Computed values

Calculations on the gas-phase dissociative electron attachment e⁻ + Ta(iPr)Cl4 → Ta(iPr)Cl3⁻ + Cl with ωB97M-V//ωB97X-D3(BJ) (remark: not checked against measurements) yield a thermochemical threshold at 0 K of 2.32 eV.
With r²SCAN-D4//ωB97X-D3(BJ), we obtain for the gas-phase dissociative ionization e⁻ + W(NtBu)2(NMe2)2 → W(NtBu)2(NMe2)⁺ + NMe2 + 2 e⁻ (remark: not checked against measurements) a thermochemical threshold at 0 K of 9.93 eV.
Calculations on the gas-phase dissociative ionization e⁻ + TeHPh → TeH + Ph⁺ + 2 e⁻ with ωB97M-V//ωB97X-D3(BJ) (remark: not checked against measurements) yield a thermochemical threshold at 0 K of 10.72 eV.
With CCSD(T)//ωB97X-D3(BJ), we obtain for the gas-phase dissociative ionization e⁻ + ZnHEt → ZnEt⁺ + H + 2 e⁻ (remark: not checked against measurements) a thermochemical threshold at 0 K of 10.30 eV.
Calculations on the gas-phase dissociative ionization e⁻ + GeMe(OH)2 → Ge(OH)2 + CH3⁺ + 2 e⁻ with PBE0-D3(BJ)//ωB97X-D3(BJ) (remark: not checked against measurements) yield a thermochemical threshold at 0 K of 11.06 eV.
With CCSD(T)//ωB97X-D3(BJ), we obtain for the gas-phase ion-pair formation e⁻ + ZrOI → ZrO⁺ + I⁻ + e⁻ (remark: not checked against measurements; some of this molecule's thresholds have a large triples correction) a thermochemical threshold at 0 K of 7.21 eV.
Calculations on the gas-phase dissociative ionization e⁻ + PCl2Br → PCl2⁺ + Br + 2 e⁻ with ωB97M-V//ωB97X-D3(BJ) (remark: not checked against measurements) yield a thermochemical threshold at 0 K of 11.07 eV.
Calculations on the gas-phase dissociative ionization e⁻ + SiH(NHtBu)2 → SiH(NHtBu)⁺ + NHtBu + 2 e⁻ with r²SCAN-D4//ωB97X-D3(BJ) (remark: not checked against measurements) yield a thermochemical threshold at 0 K of 10.20 eV.
Calculations on dissociative electron ionisation of an isolated SiBr₂I molecule giving neutral SiBr₂, I⁺ and 2 outgoing electrons with r²SCAN-D4//ωB97X-D3(BJ) (remark: not checked against measurements) yield a thermochemical threshold at 0 K of 12.11 eV.
With PBE0-D3(BJ)//ωB97X-D3(BJ), we obtain for dissociative electron ionisation of an isolated C₂F₅CH=CH₂ molecule into H⁺, neutral CF₃CF₂CHCH and 2 outgoing electrons (parent molecule: 3,3,4,4,4-pentafluoro-1-butene) a thermochemical threshold at 0 K of 18.28 eV.
With ωB97M-V//ωB97X-D3(BJ), we obtain for the gas-phase dissociative ionization e⁻ + MoOBr4 → MoOBr3 + Br⁺ + 2 e⁻ (remark: not checked against measurements) a thermochemical threshold at 0 K of 12.75 eV.
Calculations on the gas-phase ion-pair formation e⁻ + Ni(C2Me2)(CO)3 → Ni(CO)3⁻ + MeC≡CMe⁺ + e⁻ (C2Me2: 2-butyne) with ωB97M-V//ωB97X-D3(BJ) (remark: not checked against measurements; the double hybrid and the other functionals disagree) yield a thermochemical threshold at 0 K of 8.87 eV.
Calculations on the gas-phase ion-pair formation e⁻ + Rh(MeCp) → Rh⁺ + MeCp⁻ + e⁻ with r²SCAN-D4//ωB97X-D3(BJ) (remark: not checked against measurements; an atom's spin-orbit lowering may be too small) yield a thermochemical threshold at 0 K of 9.22 eV.
Calculations on the gas-phase dissociative ionization e⁻ + NiI2 → NiI + I⁺ + 2 e⁻ with B2GP-PLYP-D3(BJ)//ωB97X-D3(BJ) (remark: not checked against measurements; includes a large, rough spin-orbit shift) yield a thermochemical threshold at 0 K of 12.13 eV.
With PBE0-D3(BJ)//ωB97X-D3(BJ), we obtain for the gas-phase dissociative electron attachment e⁻ + Si(OMe)3(OPh) → Si(OMe)3 + OPh⁻ (remark: not checked against measurements) a thermochemical threshold at 0 K of 2.18 eV.
With B2GP-PLYP-D3(BJ)//ωB97X-D3(BJ), we obtain for the electron-impact fragmentation of CoF₂(OH) gas into the positive ion CoF₂⁺ and the negative ion OH⁻ (remark: not checked against measurements) a thermochemical threshold at 0 K of 11.49 eV.
With CCSD(T)//ωB97X-D3(BJ), we obtain for electron-impact cracking of InH₂(PH₃) gas to InH₂⁺ + PH₃ + 2e⁻ (remark: not checked against measurements) a thermochemical threshold at 0 K of 7.00 eV.
Calculations on the gas-phase dissociative ionization e⁻ + BiOCl → BiO + Cl⁺ + 2 e⁻ with PBE0-D3(BJ)//ωB97X-D3(BJ) (remark: not checked against measurements) yield a thermochemical threshold at 0 K of 15.89 eV.
Calculations on the gas-phase dissociative electron attachment e⁻ + i-C3F7I → CF3CICF3⁻ + F (parent molecule: heptafluoro-2-iodopropane) with B2GP-PLYP-D3(BJ)//ωB97X-D3(BJ) (remark: not checked against measurements) yield a thermochemical threshold at 0 K of 1.52 eV.
With PBE0-D3(BJ)//ωB97X-D3(BJ), we obtain for the gas-phase ion-pair formation e⁻ + Se(SiMe3)2 → Se(SiMe3)⁻ + SiMe3⁺ + e⁻ (remark: not checked against measurements) a thermochemical threshold at 0 K of 7.37 eV.
With PBE0-D3(BJ)//ωB97X-D3(BJ), we obtain for the gas-phase dissociative electron attachment e⁻ + WFCl4 → WCl4 + F⁻ (remark: not checked against measurements) a thermochemical threshold at 0 K of 1.01 eV.
With r²SCAN-D4//ωB97X-D3(BJ), we obtain for the gas-phase dissociative ionization e⁻ + B(O)Me → BMe⁺ + O + 2 e⁻ (remark: not checked against measurements) a thermochemical threshold at 0 K of 17.80 eV.
Calculations on the gas-phase dissociative electron attachment e⁻ + HMe-amd → Me-amd + H⁻ (parent molecule: N,N'-dimethylacetamidine) with CCSD(T)//ωB97X-D3(BJ) (remark: not checked against measurements) yield a thermochemical threshold at 0 K of 3.32 eV.
With B2GP-PLYP-D3(BJ)//ωB97X-D3(BJ), we obtain for the electron-attachment-induced cleavage of vapor-phase CH₂FCl into neutral CHFCl and the atomic hydrogen anion (remark: not checked against measurements) a thermochemical threshold at 0 K of 3.59 eV.
With r²SCAN-D4//ωB97X-D3(BJ), we obtain for the gas-phase ion-pair formation e⁻ + Sn(SiMe3)Cl3 → SnCl3⁻ + SiMe3⁺ + e⁻ (remark: not checked against measurements) a thermochemical threshold at 0 K of 5.21 eV.
Calculations on the gas-phase dissociative electron attachment e⁻ + InH3(py) → InH2(py)⁻ (as loosely held pieces) + H (py: pyridine) with r²SCAN-D4//ωB97X-D3(BJ) (remark: not checked against measurements) yield a thermochemical threshold at 0 K of 2.09 eV.
With PBE0-D3(BJ)//ωB97X-D3(BJ), we obtain for the gas-phase dissociative ionization e⁻ + SiH2(OiPr) → SiH2 + OiPr⁺ (rearranged) + 2 e⁻ (remark: not checked against measurements) a thermochemical threshold at 0 K of 9.46 eV.
With r²SCAN-D4//ωB97X-D3(BJ), we obtain for the gas-phase dissociative ionization e⁻ + Ga(NMe2)3 → Ga(NMe2)2 + NMe2⁺ + 2 e⁻ (remark: not checked against measurements; a ground state's spin is unsure; the ion is taken intact, though it has a lower isomer) a thermochemical threshold at 0 K of 11.45 eV.
Calculations on dissociative electron ionisation of an isolated WF(OH) molecule giving neutral W(OH), F⁺ and 2 outgoing electrons with B2GP-PLYP-D3(BJ)//ωB97X-D3(BJ) (remark: not checked against measurements; a ground state's spin is unsure) yield a thermochemical threshold at 0 K of 23.79 eV.
Calculations on the gas-phase dissociative ionization e⁻ + PH2(OMe) → PH2 + OCH3⁺ (rearranged) + 2 e⁻ with B2GP-PLYP-D3(BJ)//ωB97X-D3(BJ) (remark: not checked against measurements) yield a thermochemical threshold at 0 K of 10.50 eV.
Calculations on electron-impact ion-pair formation from gas-phase AlH₂Cl giving AlHCl⁺ and H⁻ with r²SCAN-D4//ωB97X-D3(BJ) (remark: not checked against measurements) yield a thermochemical threshold at 0 K of 10.28 eV.
With r²SCAN-D4//ωB97X-D3(BJ), we obtain for the gas-phase dissociative electron attachment e⁻ + OsMe2 → OsMe⁻ + CH3 (remark: not checked against measurements; a ground state's spin is unsure) a thermochemical threshold at 0 K of 1.63 eV.